Simulation summary

B4N4H3F3 (R3), wavelength: 532 by crystal optics for second-harmonic generation (r²SCAN+rVV10's bands, shifted to HSE06's gap) -> walk-off angle ρ for the best phase-matched direction at 532 nm 12.9 degrees, birefringence Δn at 532 nm 0.265, shortest phase-matching SHG output wavelength 205 nm